DFT results

r2SCAN molecular dynamics gives a primary knock-on oxygen atom in InGaZnO<sub>4</sub> (layered, ordered Ga/Zn sites, lattice constants b < a < c, 2 Ga + 2 Zn neighbours, 182 atoms, T = 0 K, PKA direction [0.73 1 0.09], 38° from the nearest bond direction, impact parameter 0.5 Å on the O atom 3.2 Å along the path) (remark: not checked against measurements) a stored energy of the relaxed damage for a recoil energy of 15.7 eV of 5.80 eV and a stored energy of the relaxed damage for a recoil energy of 17.2 eV of 5.80 eV.